DFT results

Q: What does transition-state theory on HSE06-D3(BJ)//r2SCAN+rVV10 give for the reaction [C5H9O2]* + Mo(CO)6 → [C5H9O2]Mo(CO)5* + CO at a full inhibitor layer of pivalic acid (bound by tBuCOOH + OH* → C5H9O2* + H2O; 2.8 per nm²) on amorphous SiO₂ with 4.1 OH per 100 Å² of surface (1.45 nm² supercell, gas pressure 10 Pa) (remark: not checked against measurements; one patch of a glass that a learned potential made; the slab has a lower form; with estimated vibrations)?
A: The lg(r_net / s⁻¹) per site, competing pathways excluded, T = 150 °C is -11.4, the lg(r_net / s⁻¹) per site, competing pathways excluded, T = 250 °C is -9.2 and the lg(r_net / s⁻¹) per site, competing pathways excluded, T = 350 °C is -7.7.